| formula | symmetry | system | method | result | measured |
|---|---|---|---|---|---|
| ZrGeSb | P4/nmm, no. 129 | - | HSE06 | calculated band gap 0.00 eV | - |
| ordered GaP0.75Sb0.25 | P-43m, no. 215 | - | MACE-MPA-0 (machine-learned potential) | volume 22.9 Å³ per atom | - |
| cubic Mg2Si | - | +1.2% axial strain in the [001] direction | r²SCANh | calculated band gap 0.75 eV | unstrained Mg2Si (antifluorite, Fm-3m): band gap 0.77 eV (0 K, indirect) |
| NaAl2S3I | Cm, no. 8 | -1.5% biaxial strain parallel to (001) | r²SCAN | lowest optical phonon at the zone centre (negative if imaginary) 40.00 cm⁻¹; mean electronic relative permittivity 3.739; long-wavelength refractive index (mean over directions) 1.933 | - |
| YNbO4 | F-43m, no. 216 | - | WC | lowest optical phonon at the zone centre (negative if imaginary) 47.68 cm⁻¹ | - |
| PbSn2ZnSeS3 | Cm, no. 8 | - | HSE06 | highest zone-centre vibration of the computed cell 312.5 cm⁻¹; energy of mixing from PbSn2ZnS4 and PbSn2ZnSe4 in the Cm structure 0.150 meV/atom | - |
| ordered In0.75Ga0.25P0.5Sb0.5 | Cm, no. 8 | at a pressure of 1 GPa | HSE06 | calculated band gap 0.41 eV | - |
| TaNi | P4/mmm, no. 123 | - | LDA | bulk modulus 241 GPa | - |